Simulation summary

crystal & space group & functional & result \\
\hline
(NH4)2Cd3(SO4)3(OH)2·2H2O & Cmc21 & r²SCAN+rVV10 & conduction-band effective mass along c 0.50 m₀; me* along b 0.53 m₀; me* along a 0.70 m₀ \\
Pt2NiCa2 & Immm & DFT-r2SCAN & mean Bader charge on calcium atoms 1.38 e; mean Bader charge on nickel atoms -0.22 e; mean Bader charge on platinum atoms -1.27 e \\
Bi2Y & Pnma & r²SCAN+rVV10 & optical reflectivity R at 450 nm 58 %; optical reflectivity R at 550 nm 61 %; optical reflectivity R at 633 nm 56 %; optical reflectivity R at 650 nm 56 % \\
NbAtCl3 & Immm & r²SCAN+rVV10 shifted to the HSE06 gap & index of refraction along a at a wavelength of 589 nm 2.87; nb(589 nm) 2.54; refractive index n in the crystallographic c direction at λ = 589 nm 2.68 \\